Hf5Sn2Te4S8 (C2/m)
functional: HSE
calculated band gap: 0.51 eV

thallium gadolinium telluride (TlGdTe₂) (R-3m)
functional: r²SCAN
calculated band gap: 0.98 eV

MoSI (F-43m)
functional: HSE06 with spin-orbit coupling
calculated band gap: 1.71 eV

sodium tantalum tungsten oxide (NaTaWO₆) (Imma)
functional: HSE
calculated band gap: 4.31 eV

MgCuGa (Imma)
functional: r²SCAN
calculated band gap: 0.00 eV

cesium oxide (P4₂/mnm)
functional: r²SCAN+rVV10
calculated band gap: 0.25 eV
experimental value: Cs2O (R-3m): band gap 2.0 eV

NaAgTe (Pnma)
functional: r²SCAN+rVV10
calculated band gap: 0.92 eV

Ca3AsN (Pm-3m)
functional: r²SCANh
calculated band gap: 1.59 eV

K2Mo3O10 (C2/c)
functional: DD-r²SCANH with spin-orbit coupling
calculated band gap: 6.47 eV

CsI·2H₂O (P4mm)
functional: r²SCAN+rVV10
calculated band gap: 4.73 eV

KTi2F7 (Amm2)
functional: r²SCAN+U
calculated band gap: 1.35 eV

CsAlI4 (P6222)
functional: GGA-PBE
calculated band gap: 3.25 eV

chromium(II) bromide (C2/m)
functional: r²SCAN+U+rVV10
calculated band gap: 1.65 eV

lutetium copper zinc telluride (LuCuZn₃Te₅) (P3m1)
functional: HSE
calculated band gap: 1.26 eV

LiSnBr3 (R-3c)
functional: r²SCAN+rVV10
calculated band gap: 1.89 eV

manganese cobalt rhodium phosphide (Mn₂CoRhP₂) (P2₁/m)
functional: GGA-PBE
calculated band gap: 0.00 eV